Computed values

| Crystal | Functional | Remark | Formation energy with CH₄(g), SiH₄(g), HCl(g) and H₂(g) as reference species [eV] |
|---|---|---|---|
| SiClCH₂CHCH₂ on a NiSi(010) surface terminated by both Ni and Si atoms (indexed with b < a < c) | r²SCAN+rVV10//rev-vdW-DF2 | the same calculation in rev-vdW-DF2 missed its lab check | -0.26 |